Simulation summary

[RPBE ΔSCF on r²SCAN+rVV10 geometries] bare Cu(111), surface Cu atom (bonded to 9 Cu, and to Si of the adsorbate; level with the adsorbate-free surface's top heavy atom; Cu-Cu 2.47 to 2.55 Å, Cu-adsorbate Si 2.74 Å) beside the adsorbed product of the step SiMe3* → SiMe2* + Me* (earlier: SiMe3(NMe2) dissociates at its bond to NMe2), coverage 1.14 per nm² (remark: its lab check passed, but had no case like this; the product may have lower forms): core-level Cu 2p3/2 binding energy (from the Fermi level, calibrated to one measured line) = 932.63 eV, core-level Cu 2p3/2 binding-energy shift (relative to the substrate's own line) = -0.18 eV